WC predicts that rhombohedral Sr2PtZn3 (R-3m) has a density of states within about 0.2 eV of the Fermi energy of 0.582 states/eV per atom.
PBEsol gives orthorhombic TaV3N4 (Cmm2) a density of states within about 0.2 eV of the Fermi energy of 0.127 states/eV per atom, a polycrystalline shear modulus in the Voigt-Reuss-Hill approximation of 260.2 GPa, a polycrystalline Young's modulus (Hill) of 627.3 GPa, a Poisson's ratio (Voigt–Reuss–Hill average) of 0.205, a longitudinal sound speed in the polycrystalline material of 8.824 km s⁻¹ and a polycrystalline shear wave velocity of 5.374 km s⁻¹.
HISS+SOC gives L10 AuCu (P4/mmm) a density of states within about 0.2 eV of the Fermi energy of 0.178 states/eV per atom and an average v_F of 13.85 10⁵ m/s.
PBEsol predicts that orthorhombic LaNi4Si (Cmmm) has a density of states within about 0.2 eV of the Fermi energy of 0.619 states/eV per atom, an orientationally averaged unscreened plasma frequency of 3.964 eV and a (ρλ)_avg over directions of 11.37 10⁻¹⁶ Ω m².
PBEsol gives orthorhombic Mn5Si (Cmmm) a density of states within about 0.2 eV of the Fermi energy of 1.207 states/eV per atom, a DOS spin polarization near E_F of 41.78 %, a polycrystalline shear modulus in the Voigt-Reuss-Hill approximation of 91.74 GPa, a polycrystalline Young's modulus (Hill) of 246.5 GPa, a highest spin moment of any atom of 2.176 μB and a Poisson's ratio (Voigt–Reuss–Hill average) of 0.343.
PBEsol gives HfZr2Rh (P4/mmm) a density of states within about 0.2 eV of the Fermi energy of 1.040 states/eV per atom, an average v_F of 2.919 10⁵ m/s, a polycrystalline shear modulus in the Voigt-Reuss-Hill approximation of 49.53 GPa, a polycrystalline Young's modulus (Hill) of 132.1 GPa, an elastic stiffness coefficient c11 of 192.4 GPa and an elastic stiffness coefficient c12 of 113.7 GPa.
GFN1-xTB (tight binding) predicts that WC-type zirconium monosulfide (P-6m2) (+2% (10-10) biaxial strain, out-of-plane dimension fixed) has a density of states within about 0.2 eV of the Fermi energy of 1.622 states/eV per atom, an average v_F of 0.606 10⁵ m/s, an elastic strain energy of 7.781 meV per atom and an avg. in-plane stress (+ = tension) of 2.725 GPa.
SCAN+rVV10 predicts that Zr3TaC2N2 (R-3m) has a density of states within about 0.2 eV of the Fermi energy of 0.292 states/eV per atom.
r2SCAN+rVV10 gives Pt2Se3Te (P3m1) (at 1 GPa) a density of states within about 0.2 eV of the Fermi energy of 0.271 states/eV per atom.
AM05 gives T′-lanthanum copper oxide (I4/mmm) ((110) plane strained biaxially by +2%) a density of states within about 0.2 eV of the Fermi energy of 0.140 states/eV per atom.
mBEEF gives Ag8Al (I4/mmm) (+3% biaxial strain in the (110) plane) a density of states within about 0.2 eV of the Fermi energy of 0.271 states/eV per atom.
r2SCAN+rVV10 gives MgCu4Sn (F-43m) (-2% biaxial strain in the (001) plane) a density of states within about 0.2 eV of the Fermi energy of 0.141 states/eV per atom, an elastic strain energy of 8.356 meV per atom and an avg. in-plane stress (+ = tension) of -4.900 GPa.